Relaxed structures from a DFT study of Ga at the coincidence interface of Cu(111) with Al-terminated α-Al2O3(0001)

They can include metastable forms and reference structures, such as a clean host or a free molecule. Learned potentials proposed many of the starting structures, and made any amorphous part.

A periodic cell (Al32Cu94GaO48), relaxed in r2SCAN with the first 29 atoms held:
175
Lattice="8.8491 2.1896 0 -6.3208 6.5688 0 0 0 25.072" pbc="T T T"
O 0.329 1.472 20.946
O -5.209 5.547 20.946
O 1.09 8.306 20.946
O -2.054 2.278 20.986
O 4.766 2.576 20.965
O 2.378 3.343 20.965
O -0.176 3.919 20.971
O -2.837 4.761 20.971
O 4.236 5.027 20.965
O 1.584 5.838 20.986
O -0.777 6.645 20.971
O -3.319 7.209 20.986
Al 1.89 1.812 21.514
Al 6.335 2.918 21.514
Al -1.263 5.108 21.515
Al 3.155 6.215 21.514
Cu -2.489 2.88 23.58
Cu 0.013 2.957 23.582
Cu -3.765 5.079 23.582
Cu 1.279 5.161 23.58
Cu -2.58 7.284 23.58
Cu -0.038 7.289 23.582
Cu 2.517 2.939 23.73
Cu 5.046 2.898 23.73
Cu 3.817 5.109 23.73
Cu 1.235 0.764 23.788
Cu 7.571 2.875 23.788
Cu 2.574 7.307 23.788
Cu -1.263 5.108 23.91
Cu -1.242 2.212 0.643
Cu -3.769 6.541 0.643
Cu 1.244 6.564 0.646
Cu 1.256 2.205 0.686
Cu 3.785 2.179 0.657
Cu 6.321 2.163 0.685
Cu -2.55 4.338 0.683
Cu 0.055 4.369 0.681
Cu 2.539 4.392 0.658
Cu 5.078 4.365 0.657
Cu -6.313 6.566 0.727
Cu -1.272 6.609 0.685
Cu 3.824 6.571 0.684
Cu 2.536 1.444 2.71
Cu 0.012 1.458 2.738
Cu 5.062 1.461 2.741
Cu -1.247 3.646 2.718
Cu 1.29 3.644 2.739
Cu 3.806 3.641 2.713
Cu 6.343 3.64 2.712
Cu -5.039 5.827 2.737
Cu -2.514 5.825 2.717
Cu 0.007 5.831 2.721
Cu 2.538 5.838 2.713
Cu 5.064 5.819 2.738
Cu 1.272 8.017 2.738
Cu 1.283 0.717 4.79
Cu -2.507 2.907 4.78
Cu 0.014 2.912 4.783
Cu 2.549 2.908 4.782
Cu 5.074 2.91 4.786
Cu 7.603 2.912 4.795
Cu -3.774 5.099 4.785
Cu -1.249 5.099 4.786
Cu 1.282 5.105 4.786
Cu 3.809 5.092 4.783
Cu -2.517 7.284 4.782
Cu 0.019 7.286 4.788
Cu 2.542 7.287 4.794
Cu 1.282 2.177 6.834
Cu 3.802 2.174 6.84
Cu 6.344 2.174 6.847
Cu -2.511 4.369 6.84
Cu 0.015 4.364 6.837
Cu 2.556 4.374 6.844
Cu 5.089 4.354 6.846
Cu 3.812 6.549 6.837
Cu -6.3 6.552 6.85
Cu -1.24 6.557 6.84
Cu -1.247 2.178 6.866
Cu -3.774 6.551 6.864
Cu 1.287 6.553 6.873
Cu 0.027 1.433 8.896
Cu 2.539 1.443 8.923
Cu 5.05 1.458 8.876
Cu -1.267 3.647 8.913
Cu 3.823 3.633 8.889
Cu 1.311 3.663 8.864
Cu -5.044 5.803 8.908
Cu -2.471 5.838 8.909
Cu 0.025 5.791 8.908
Cu 5.088 5.789 8.87
Cu 1.295 8.024 8.919
Cu 6.367 3.615 8.961
Cu 2.561 5.838 8.952
Cu 0.098 2.967 10.828
Cu -3.712 4.981 10.834
Cu -0.059 7.302 10.818
Cu 2.549 2.939 10.954
Cu 5.078 2.873 10.98
Cu 3.858 5.093 10.962
Ga 1.307 0.701 11.075
Cu -2.486 2.87 11.073
Cu 7.651 2.887 11.11
Cu -1.218 5.081 11.077
Cu 1.312 5.115 11.08
Cu -2.5 7.28 11.086
Cu 2.543 7.301 11.083
Cu 0.838 6.821 12.845
Cu -0.823 2.46 12.853
Cu 3.798 3.647 12.862
Cu -3.797 6.061 12.85
Al 4.452 1.101 13.646
Al 1.258 4.355 13.642
Al 5.668 5.487 13.638
Al 8.826 2.184 13.68
O 3.368 2.266 14.347
O 0.753 2.847 14.309
O -4.236 4.489 14.304
O 2.806 4.701 14.349
O -0.313 7.99 14.313
O -1.074 1.17 14.38
O -1.633 3.617 14.359
O 5.194 3.974 14.351
O 0.206 5.542 14.352
O -2.382 6.17 14.358
O -4.793 6.907 14.372
O 2.049 7.247 14.386
Al 1.889 1.838 15.294
Al 6.304 2.909 15.301
Al -1.267 5.109 15.296
Al 3.175 6.194 15.298
Al -0.642 2.556 15.634
Al 3.789 3.646 15.631
Al -3.792 5.842 15.633
Al 0.632 6.926 15.634
O 2.875 0.808 16.548
O 0.517 1.489 16.547
O 7.297 1.894 16.549
O 4.939 2.574 16.544
O 2.284 3.188 16.543
O -0.284 4.087 16.547
O -2.643 4.769 16.547
O 4.146 5.18 16.543
O -0.872 6.469 16.546
O 3.557 7.561 16.547
O 6.707 4.276 16.553
O 1.789 5.859 16.552
Al 1.262 4.379 17.465
Al 5.689 5.473 17.465
Al -1.9 7.661 17.464
Al 2.527 8.757 17.456
Al 1.895 1.824 17.906
Al 6.319 2.918 17.909
Al -1.265 5.108 17.909
Al 3.159 6.202 17.908
O -0.976 1.038 18.759
O 3.449 2.13 18.767
O 0.852 3.017 18.76
O -1.777 3.611 18.768
O 5.278 4.111 18.768
O -4.134 4.32 18.76
O 2.649 4.703 18.767
O 0.288 5.413 18.768
O -2.305 6.301 18.767
O -4.933 6.893 18.757
O 2.116 7.393 18.758
O -0.513 7.986 18.76
Al -0.635 2.554 19.802
Al 3.793 3.648 19.811
Al -3.791 5.84 19.802
Al 0.634 6.93 19.802
Al 4.432 1.1 20.04
Al 1.266 4.37 20.04
Al 5.681 5.476 20.04
Al -6.32 6.568 20.024

A slab (Al32Cu94GaO48), relaxed in r2SCAN with the first 29 atoms held:
175
Lattice="8.8491 2.1896 0 -6.3208 6.5688 0 0 0 36.88" pbc="T T F"
O 0.33 1.472 13.375
O -2.054 2.278 13.415
O 4.767 2.576 13.393
O 2.378 3.343 13.393
O -0.175 3.919 13.4
O -2.837 4.761 13.4
O 4.237 5.027 13.393
O -5.208 5.547 13.375
O 1.584 5.838 13.415
O -0.777 6.645 13.4
O -3.318 7.209 13.415
O 1.09 8.306 13.375
Al 1.89 1.812 13.943
Al 6.336 2.918 13.943
Al -1.263 5.108 13.944
Al 3.155 6.215 13.943
Cu -2.489 2.88 16.008
Cu 0.013 2.957 16.011
Cu -3.764 5.079 16.011
Cu 1.28 5.161 16.008
Cu -2.579 7.284 16.008
Cu -0.038 7.289 16.011
Cu 1.235 0.764 16.216
Cu 2.517 2.939 16.158
Cu 5.047 2.898 16.158
Cu 7.571 2.875 16.216
Cu 3.818 5.109 16.158
Cu 2.575 7.307 16.216
Cu -1.263 5.108 16.338
Al -3.159 3.283 6.499
Al 1.266 4.379 6.499
Al -6.319 6.568 6.499
Al -1.895 7.663 6.499
O -1.109 1.205 6.764
O 3.316 2.3 6.765
O 0.777 2.815 6.765
O -1.56 3.643 6.766
O 5.201 3.909 6.765
O -4.268 4.489 6.765
O 2.865 4.737 6.765
O 0.155 5.583 6.766
O -2.383 6.099 6.766
O -4.72 6.927 6.764
O 2.041 7.194 6.764
O -0.297 8.021 6.765
Al 1.898 1.824 7.716
Al 6.322 2.919 7.716
Al -1.263 5.108 7.718
Al 3.162 6.203 7.716
Al -0.631 2.554 7.952
Al 3.794 3.649 7.953
Al -3.791 5.838 7.952
Al 0.633 6.933 7.953
O 2.886 0.793 8.972
O 0.511 1.485 8.97
O 7.309 1.888 8.97
O 4.935 2.58 8.973
O 2.298 3.195 8.973
O -0.276 4.077 8.974
O 6.721 4.29 8.972
O -2.649 4.77 8.974
O 4.149 5.171 8.973
O 1.775 5.863 8.973
O -0.863 6.478 8.974
O 3.562 7.573 8.97
Al -3.159 3.284 9.878
Al 1.265 4.378 9.878
Al -6.319 6.568 9.872
Al -1.894 7.663 9.878
Al 1.899 1.825 10.302
Al 6.321 2.919 10.302
Al -1.263 5.108 10.304
Al 3.162 6.201 10.302
O -0.982 1.035 11.193
O 3.445 2.126 11.203
O 0.86 3.013 11.195
O -1.775 3.619 11.203
O 5.287 4.108 11.203
O -4.139 4.317 11.195
O 2.65 4.712 11.203
O 0.284 5.409 11.203
O -2.297 6.297 11.203
O -4.931 6.902 11.193
O 2.124 7.388 11.193
O -0.51 7.995 11.195
Al -0.633 2.554 12.203
Al 3.794 3.649 12.213
Al -3.79 5.84 12.204
Al 0.635 6.931 12.204
Al -6.319 6.568 12.437
Al 4.432 1.099 12.451
Al 1.266 4.371 12.451
Al 5.683 5.476 12.451
Cu -1.25 2.212 18.143
Cu -3.774 6.538 18.141
Cu 1.236 6.561 18.143
Cu 1.248 2.201 18.186
Cu 3.777 2.178 18.159
Cu 6.316 2.161 18.186
Cu -2.558 4.337 18.184
Cu 0.048 4.367 18.185
Cu 2.533 4.392 18.16
Cu 5.071 4.361 18.16
Cu -1.279 6.607 18.187
Cu 3.816 6.57 18.186
Cu 2.529 8.754 18.235
Cu 2.522 1.438 20.215
Cu -0.003 1.456 20.247
Cu 5.047 1.458 20.242
Cu -1.262 3.642 20.224
Cu 1.277 3.639 20.242
Cu 3.792 3.637 20.224
Cu 6.33 3.637 20.216
Cu -5.05 5.824 20.246
Cu -2.528 5.822 20.224
Cu -0.006 5.827 20.225
Cu 2.522 5.835 20.217
Cu 5.05 5.814 20.241
Cu 1.257 8.011 20.245
Cu 1.259 0.715 22.303
Cu -2.53 2.901 22.295
Cu -0.003 2.912 22.294
Cu 2.527 2.899 22.294
Cu 5.055 2.909 22.295
Cu 7.58 2.904 22.303
Cu -3.792 5.089 22.294
Cu -1.269 5.093 22.297
Cu 1.26 5.098 22.296
Cu 3.782 5.094 22.294
Cu -2.537 7.281 22.295
Cu -0.011 7.281 22.293
Cu 2.524 7.283 22.303
Cu -1.262 2.173 24.361
Cu 1.252 2.175 24.359
Cu 3.788 2.172 24.358
Cu 6.311 2.166 24.358
Cu -2.533 4.358 24.364
Cu -0.009 4.365 24.365
Cu 2.519 4.357 24.359
Cu 5.045 4.364 24.359
Cu -3.805 6.54 24.361
Cu -1.277 6.547 24.365
Cu 1.249 6.559 24.362
Cu 3.789 6.552 24.36
Cu 2.52 8.74 24.373
Cu -0.005 1.433 26.443
Cu 2.514 1.428 26.394
Cu 5.05 1.426 26.423
Cu -1.266 3.62 26.429
Cu 1.246 3.623 26.424
Cu 3.782 3.623 26.427
Cu 6.316 3.623 26.395
Cu -5.072 5.81 26.442
Cu -2.546 5.807 26.427
Cu -0.012 5.822 26.429
Cu 2.514 5.82 26.395
Cu 5.05 5.821 26.425
Cu 1.253 8.009 26.442
Cu 2.481 2.895 28.448
Cu 5.056 2.853 28.448
Cu 3.807 5.106 28.448
Cu 1.244 0.691 28.505
Cu -2.522 2.915 28.464
Cu -0.026 2.88 28.517
Cu 7.587 2.885 28.504
Cu -3.805 5.098 28.517
Cu -1.275 5.078 28.47
Cu 1.222 5.081 28.464
Cu -2.525 7.238 28.462
Cu 0.007 7.26 28.516
Cu 2.515 7.282 28.502
Cu 2.6 1.494 30.359
Cu 6.209 3.651 30.359
Cu 2.538 5.71 30.36
Ga 3.779 3.62 30.549

A slab (Al32Cu94GaO48), relaxed in r2SCAN with the first 29 atoms held:
175
Lattice="8.8491 2.1896 0 -6.3208 6.5688 0 0 0 36.88" pbc="T T F"
O 0.33 1.472 13.375
O -2.054 2.278 13.415
O 4.767 2.576 13.393
O 2.378 3.343 13.393
O -0.175 3.919 13.4
O -2.837 4.761 13.4
O 4.237 5.027 13.393
O -5.208 5.547 13.375
O 1.584 5.838 13.415
O -0.777 6.645 13.4
O -3.318 7.209 13.415
O 1.09 8.306 13.375
Al 1.89 1.812 13.943
Al 6.336 2.918 13.943
Al -1.263 5.108 13.944
Al 3.155 6.215 13.943
Cu -2.489 2.88 16.008
Cu 0.013 2.957 16.011
Cu -3.764 5.079 16.011
Cu 1.28 5.161 16.008
Cu -2.579 7.284 16.008
Cu -0.038 7.289 16.011
Cu 1.235 0.764 16.216
Cu 2.517 2.939 16.158
Cu 5.047 2.898 16.158
Cu 7.571 2.875 16.216
Cu 3.818 5.109 16.158
Cu 2.575 7.307 16.216
Cu -1.263 5.108 16.338
Al -3.159 3.283 6.5
Al 1.266 4.379 6.5
Al -6.319 6.568 6.5
Al -1.895 7.663 6.5
O -1.109 1.205 6.766
O 3.316 2.299 6.766
O 0.777 2.815 6.766
O -1.56 3.643 6.767
O 5.201 3.91 6.766
O -4.268 4.488 6.766
O 2.864 4.737 6.766
O 0.155 5.583 6.767
O -2.383 6.099 6.767
O -4.72 6.927 6.766
O 2.041 7.194 6.766
O -0.297 8.021 6.766
Al 1.898 1.824 7.718
Al 6.322 2.919 7.718
Al -1.263 5.108 7.72
Al 3.162 6.203 7.718
Al -0.631 2.554 7.954
Al 3.794 3.649 7.954
Al -3.791 5.838 7.954
Al 0.633 6.933 7.954
O 2.886 0.793 8.974
O 0.512 1.485 8.972
O 7.309 1.888 8.972
O 4.935 2.58 8.975
O 2.298 3.195 8.975
O -0.276 4.077 8.976
O 6.721 4.29 8.974
O -2.649 4.77 8.976
O 4.149 5.171 8.975
O 1.775 5.863 8.974
O -0.863 6.478 8.976
O 3.562 7.573 8.972
Al -3.159 3.284 9.879
Al 1.265 4.378 9.879
Al -6.319 6.568 9.873
Al -1.894 7.663 9.879
Al 1.899 1.825 10.303
Al 6.321 2.919 10.303
Al -1.263 5.108 10.305
Al 3.163 6.201 10.303
O -0.982 1.035 11.194
O 3.445 2.126 11.203
O 0.86 3.013 11.196
O -1.775 3.619 11.204
O 5.287 4.108 11.203
O -4.139 4.317 11.196
O 2.65 4.712 11.203
O 0.284 5.409 11.204
O -2.297 6.297 11.204
O -4.931 6.902 11.194
O 2.124 7.388 11.194
O -0.51 7.995 11.196
Al -0.633 2.554 12.204
Al 3.794 3.648 12.213
Al -3.79 5.84 12.204
Al 0.635 6.931 12.204
Al -6.319 6.568 12.437
Al 4.433 1.099 12.451
Al 1.266 4.37 12.451
Al 5.683 5.477 12.451
Cu -1.249 2.212 18.146
Cu -3.774 6.539 18.143
Cu 1.237 6.561 18.141
Cu 1.249 2.202 18.184
Cu 3.778 2.178 18.159
Cu 6.316 2.161 18.185
Cu -2.557 4.337 18.183
Cu 0.048 4.366 18.184
Cu 2.533 4.393 18.159
Cu 5.073 4.362 18.159
Cu -1.279 6.607 18.187
Cu 3.816 6.57 18.185
Cu 2.53 8.755 18.233
Cu 2.523 1.44 20.215
Cu 0 1.457 20.247
Cu 5.05 1.459 20.244
Cu -1.26 3.645 20.226
Cu 1.278 3.639 20.241
Cu 3.794 3.637 20.219
Cu 6.332 3.637 20.215
Cu -5.049 5.825 20.244
Cu -2.526 5.82 20.224
Cu -0.004 5.828 20.222
Cu 2.523 5.837 20.218
Cu 5.052 5.815 20.24
Cu 1.259 8.011 20.243
Cu 1.262 0.716 22.303
Cu -2.527 2.903 22.291
Cu -0.001 2.914 22.296
Cu 2.529 2.901 22.292
Cu 5.056 2.911 22.292
Cu 7.583 2.905 22.301
Cu -3.791 5.09 22.295
Cu -1.264 5.097 22.302
Cu 1.261 5.101 22.295
Cu 3.784 5.095 22.291
Cu -2.535 7.279 22.285
Cu -0.006 7.281 22.294
Cu 2.526 7.285 22.306
Cu 3.79 2.166 24.344
Cu -1.262 2.174 24.361
Cu 1.256 2.175 24.357
Cu 6.314 2.169 24.355
Cu -2.526 4.362 24.357
Cu -0.003 4.368 24.37
Cu 2.521 4.36 24.357
Cu 5.048 4.365 24.35
Cu -3.799 6.544 24.362
Cu -1.275 6.556 24.364
Cu 1.256 6.559 24.37
Cu 3.79 6.553 24.362
Cu 2.523 8.745 24.374
Cu -0.004 1.439 26.443
Cu 2.52 1.431 26.395
Cu 5.05 1.436 26.428
Cu -1.259 3.625 26.426
Cu 1.251 3.623 26.426
Cu 3.788 3.614 26.4
Cu 6.311 3.626 26.4
Cu -5.07 5.814 26.439
Cu -2.538 5.812 26.425
Cu -0.008 5.83 26.422
Cu 2.522 5.816 26.41
Cu 5.064 5.825 26.406
Cu 1.257 8.016 26.44
Cu 2.485 2.902 28.444
Cu 3.844 5.088 28.415
Cu 1.241 0.692 28.493
Cu 5.054 2.849 28.461
Cu -2.512 2.928 28.456
Cu -0.018 2.888 28.525
Cu 7.587 2.893 28.502
Cu -3.801 5.099 28.507
Cu -1.266 5.085 28.465
Cu 1.229 5.087 28.472
Cu -2.524 7.242 28.466
Cu 0.003 7.265 28.509
Cu 2.513 7.284 28.517
Cu 2.584 1.495 30.34
Cu 6.218 3.694 30.34
Cu 3.784 3.613 30.403
Ga 2.629 5.756 30.437

A slab (Al32Cu95GaO48), relaxed in r2SCAN with the first 29 atoms held:
176
Lattice="8.8491 2.1896 0 -6.3208 6.5688 0 0 0 36.88" pbc="T T F"
O 0.33 1.472 13.375
O -2.054 2.278 13.415
O 4.767 2.576 13.393
O 2.378 3.343 13.393
O -0.175 3.919 13.4
O -2.837 4.761 13.4
O 4.237 5.027 13.393
O -5.208 5.547 13.375
O 1.584 5.838 13.415
O -0.777 6.645 13.4
O -3.318 7.209 13.415
O 1.09 8.306 13.375
Al 1.89 1.812 13.943
Al 6.336 2.918 13.943
Al -1.263 5.108 13.944
Al 3.155 6.215 13.943
Cu -2.489 2.88 16.008
Cu 0.013 2.957 16.011
Cu -3.764 5.079 16.011
Cu 1.28 5.161 16.008
Cu -2.579 7.284 16.008
Cu -0.038 7.289 16.011
Cu 1.235 0.764 16.216
Cu 2.517 2.939 16.158
Cu 5.047 2.898 16.158
Cu 7.571 2.875 16.216
Cu 3.818 5.109 16.158
Cu 2.575 7.307 16.216
Cu -1.263 5.108 16.338
Al -3.159 3.284 6.501
Al 1.266 4.379 6.501
Al -6.319 6.568 6.501
Al -1.895 7.663 6.501
O -1.109 1.205 6.766
O 3.316 2.3 6.767
O 0.777 2.815 6.767
O -1.56 3.643 6.768
O 5.201 3.91 6.767
O -4.268 4.489 6.767
O 2.864 4.737 6.767
O 0.155 5.583 6.768
O -2.383 6.099 6.768
O -4.72 6.927 6.766
O 2.041 7.194 6.766
O -0.297 8.021 6.767
Al 1.898 1.824 7.718
Al 6.322 2.919 7.718
Al -1.263 5.109 7.72
Al 3.162 6.203 7.718
Al -0.631 2.554 7.955
Al 3.794 3.649 7.955
Al -3.791 5.838 7.955
Al 0.633 6.933 7.955
O 2.886 0.793 8.974
O 0.511 1.485 8.972
O 7.309 1.888 8.972
O 4.935 2.58 8.975
O 2.298 3.195 8.975
O -0.276 4.077 8.976
O 6.721 4.29 8.974
O -2.649 4.77 8.976
O 4.149 5.171 8.975
O 1.775 5.863 8.974
O -0.863 6.478 8.976
O 3.561 7.573 8.972
Al -3.159 3.284 9.879
Al 1.265 4.378 9.879
Al -6.319 6.568 9.873
Al -1.894 7.663 9.879
Al 1.899 1.825 10.303
Al 6.321 2.919 10.303
Al -1.263 5.109 10.306
Al 3.162 6.202 10.303
O -0.982 1.035 11.194
O 3.445 2.126 11.204
O 0.86 3.013 11.196
O -1.775 3.619 11.204
O 5.287 4.108 11.203
O -4.139 4.318 11.196
O 2.65 4.712 11.204
O 0.284 5.41 11.204
O -2.297 6.298 11.204
O -4.931 6.902 11.194
O 2.124 7.389 11.194
O -0.51 7.995 11.196
Al -0.633 2.554 12.204
Al 3.794 3.649 12.214
Al -3.79 5.84 12.204
Al 0.634 6.931 12.204
Al -6.319 6.568 12.437
Al 4.433 1.099 12.451
Al 1.266 4.371 12.451
Al 5.683 5.476 12.452
Cu -1.25 2.213 18.144
Cu -3.776 6.539 18.143
Cu 1.235 6.562 18.143
Cu 1.248 2.203 18.185
Cu 3.777 2.178 18.158
Cu 6.314 2.162 18.187
Cu -2.558 4.338 18.184
Cu 0.048 4.368 18.183
Cu 2.532 4.393 18.16
Cu 5.07 4.363 18.158
Cu -1.28 6.608 18.187
Cu 3.815 6.571 18.186
Cu 2.528 8.754 18.233
Cu 2.521 1.44 20.214
Cu -0.002 1.458 20.246
Cu 5.045 1.46 20.245
Cu -1.261 3.646 20.223
Cu 1.273 3.64 20.244
Cu 3.791 3.639 20.22
Cu 6.328 3.639 20.215
Cu -5.053 5.828 20.247
Cu -2.528 5.823 20.224
Cu -0.008 5.83 20.226
Cu 2.521 5.837 20.217
Cu 5.048 5.816 20.239
Cu 1.255 8.012 20.245
Cu 1.258 0.718 22.307
Cu -2.529 2.907 22.287
Cu -0.008 2.914 22.3
Cu 2.524 2.901 22.291
Cu 5.052 2.912 22.294
Cu 7.578 2.908 22.301
Cu -3.795 5.09 22.29
Cu -1.271 5.098 22.306
Cu 1.255 5.103 22.295
Cu 3.78 5.096 22.291
Cu -2.542 7.281 22.291
Cu -0.013 7.285 22.297
Cu 2.52 7.286 22.303
Cu 3.784 2.173 24.348
Cu 5.051 4.371 24.347
Cu -1.272 2.178 24.368
Cu 1.246 2.178 24.36
Cu 6.31 2.173 24.362
Cu -2.538 4.362 24.366
Cu -0.012 4.369 24.372
Cu 2.515 4.361 24.351
Cu -3.805 6.535 24.359
Cu -1.284 6.558 24.371
Cu 1.247 6.562 24.365
Cu 3.783 6.553 24.358
Cu 2.514 8.745 24.374
Cu 2.513 1.419 26.374
Cu 5.04 1.444 26.436
Cu -1.27 3.627 26.439
Cu 1.242 3.631 26.427
Cu 3.79 3.635 26.396
Cu 6.306 3.632 26.411
Cu -5.078 5.812 26.431
Cu -2.546 5.808 26.441
Cu -0.024 5.832 26.426
Cu 2.508 5.817 26.403
Cu 5.045 5.827 26.422
Cu 1.246 8.014 26.439
Cu -0.014 1.446 26.452
Cu 2.526 2.864 28.373
Cu 1.236 0.681 28.491
Cu -2.538 2.93 28.463
Cu 5.044 2.864 28.478
Cu 7.576 2.891 28.497
Cu -3.816 5.106 28.529
Cu -1.284 5.09 28.499
Cu 1.207 5.114 28.469
Cu 3.812 5.115 28.451
Cu -2.532 7.243 28.483
Cu -0.007 7.279 28.514
Cu 2.509 7.291 28.49
Cu -0.041 2.89 28.575
Cu 2.519 1.534 30.368
Cu 3.795 3.643 30.434
Cu 6.237 3.699 30.351
Cu 2.545 5.769 30.387
Ga 1.301 3.667 30.518

A slab (Al32Cu94GaO48), relaxed in r2SCAN with the first 29 atoms held:
175
Lattice="8.8491 2.1896 0 -6.3208 6.5688 0 0 0 36.88" pbc="T T F"
O 0.33 1.472 13.375
O -2.054 2.278 13.415
O 4.767 2.576 13.393
O 2.378 3.343 13.393
O -0.175 3.919 13.4
O -2.837 4.761 13.4
O 4.237 5.027 13.393
O -5.208 5.547 13.375
O 1.584 5.838 13.415
O -0.777 6.645 13.4
O -3.318 7.209 13.415
O 1.09 8.306 13.375
Al 1.89 1.812 13.943
Al 6.336 2.918 13.943
Al -1.263 5.108 13.944
Al 3.155 6.215 13.943
Cu -2.489 2.88 16.008
Cu 0.013 2.957 16.011
Cu -3.764 5.079 16.011
Cu 1.28 5.161 16.008
Cu -2.579 7.284 16.008
Cu -0.038 7.289 16.011
Cu 1.235 0.764 16.216
Cu 2.517 2.939 16.158
Cu 5.047 2.898 16.158
Cu 7.571 2.875 16.216
Cu 3.818 5.109 16.158
Cu 2.575 7.307 16.216
Cu -1.263 5.108 16.338
Al -3.159 3.283 6.5
Al 1.266 4.379 6.5
Al -6.319 6.568 6.5
Al -1.895 7.663 6.5
O -1.109 1.205 6.766
O 3.316 2.299 6.766
O 0.777 2.815 6.766
O -1.56 3.643 6.767
O 5.201 3.91 6.766
O -4.268 4.488 6.766
O 2.864 4.737 6.766
O 0.155 5.583 6.767
O -2.383 6.099 6.767
O -4.72 6.927 6.766
O 2.041 7.194 6.765
O -0.297 8.021 6.766
Al 1.898 1.824 7.717
Al 6.322 2.919 7.717
Al -1.263 5.108 7.72
Al 3.162 6.203 7.717
Al -0.631 2.554 7.954
Al 3.794 3.649 7.954
Al -3.791 5.838 7.954
Al 0.633 6.933 7.954
O 2.886 0.793 8.974
O 0.512 1.485 8.972
O 7.309 1.888 8.971
O 4.935 2.58 8.975
O 2.298 3.195 8.975
O -0.276 4.077 8.976
O 6.721 4.29 8.974
O -2.649 4.77 8.976
O 4.149 5.171 8.974
O 1.775 5.863 8.974
O -0.863 6.478 8.976
O 3.561 7.573 8.971
Al -3.159 3.284 9.879
Al 1.265 4.378 9.878
Al -6.319 6.568 9.872
Al -1.894 7.663 9.879
Al 1.899 1.825 10.303
Al 6.32 2.919 10.303
Al -1.263 5.108 10.305
Al 3.163 6.201 10.303
O -0.982 1.035 11.193
O 3.445 2.126 11.203
O 0.86 3.013 11.196
O -1.775 3.619 11.204
O 5.287 4.108 11.203
O -4.139 4.317 11.196
O 2.65 4.712 11.203
O 0.284 5.409 11.204
O -2.297 6.297 11.204
O -4.931 6.902 11.194
O 2.124 7.388 11.194
O -0.51 7.995 11.196
Al -0.633 2.554 12.204
Al 3.794 3.649 12.213
Al -3.79 5.84 12.204
Al 0.635 6.931 12.204
Al -6.319 6.568 12.437
Al 4.433 1.099 12.451
Al 1.267 4.37 12.451
Al 5.683 5.476 12.451
Cu -1.248 2.209 18.143
Cu -3.774 6.536 18.142
Cu 1.238 6.56 18.143
Cu 1.249 2.2 18.184
Cu 3.778 2.176 18.157
Cu 6.317 2.16 18.183
Cu -2.557 4.334 18.183
Cu 0.049 4.366 18.183
Cu 2.534 4.39 18.159
Cu 5.072 4.36 18.159
Cu -1.279 6.605 18.187
Cu 3.818 6.568 18.185
Cu 2.53 8.751 18.235
Cu 2.524 1.435 20.214
Cu 0.001 1.453 20.246
Cu 5.051 1.455 20.241
Cu -1.257 3.639 20.222
Cu 1.279 3.635 20.239
Cu 3.795 3.635 20.219
Cu 6.335 3.632 20.214
Cu -5.046 5.819 20.247
Cu -2.526 5.816 20.223
Cu -0.005 5.825 20.226
Cu 2.526 5.833 20.216
Cu 5.053 5.811 20.243
Cu 1.259 8.008 20.244
Cu 1.265 0.707 22.304
Cu -2.522 2.896 22.285
Cu 0.002 2.904 22.294
Cu 2.532 2.896 22.289
Cu 5.061 2.904 22.288
Cu 7.588 2.897 22.303
Cu -3.789 5.083 22.302
Cu -1.266 5.086 22.299
Cu 1.265 5.093 22.287
Cu 3.788 5.088 22.292
Cu -2.535 7.271 22.285
Cu -0.007 7.275 22.296
Cu 2.528 7.279 22.305
Cu 3.792 2.158 24.337
Cu 5.059 4.354 24.349
Cu -1.257 2.164 24.36
Cu 1.262 2.164 24.354
Cu 6.319 2.159 24.354
Cu -2.529 4.343 24.367
Cu -0.001 4.356 24.356
Cu 2.526 4.355 24.355
Cu -3.799 6.534 24.372
Cu -1.276 6.538 24.359
Cu 1.257 6.545 24.362
Cu 3.79 6.542 24.365
Cu 2.528 8.729 24.385
Cu 0.013 1.429 26.442
Cu 2.526 1.422 26.405
Cu 5.046 1.418 26.404
Cu -1.255 3.611 26.425
Cu 1.262 3.623 26.405
Cu 3.788 3.611 26.395
Cu 6.334 3.615 26.401
Cu -2.537 5.793 26.43
Cu -0.011 5.811 26.419
Cu 2.517 5.821 26.417
Cu 5.054 5.801 26.42
Cu 1.257 7.996 26.441
Cu -5.063 5.798 26.461
Cu 2.471 2.856 28.446
Cu 5.072 2.871 28.393
Cu 3.781 5.12 28.43
Cu -2.499 2.896 28.469
Cu 0.001 2.895 28.506
Cu 7.624 2.894 28.512
Cu -3.789 5.045 28.526
Cu -1.266 5.058 28.472
Cu 1.233 5.087 28.465
Cu -2.537 7.215 28.492
Cu -0.012 7.229 28.488
Cu 2.498 7.259 28.564
Ga 1.275 0.666 28.72
Cu 2.568 4.34 30.335
Cu 3.796 2.215 30.366
Cu 6.239 2.186 30.36
Cu 5.02 4.313 30.353
